Computed values

Task: estimate the RPBE result for the BaGdO3(11-20) surface (space group R-3c, no. 167).
Answer: adsorption energy of O by RPBE 2.04 eV